First-principles data

PBEsol on HSE06 geometries predicts that C on N's site next to C on N's site in h-BN (P63/mmc) (at the measured lattice, charge +1, spin 1/2, about C2v symmetry, nucleus: B with 3 N at 1.44 Å, 3.9 Å from the atom with the most spin) has an isotropic ¹¹B hyperfine coupling constant of -3.61 MHz, a ¹¹B anisotropic hyperfine constant b (A∥ = a + 2b) of 0.70 MHz, a ¹¹B quadrupolar coupling constant CQ of 3.51 MHz and a N↑ − N↓ in the atom's Voronoi cell of 0.000 electrons.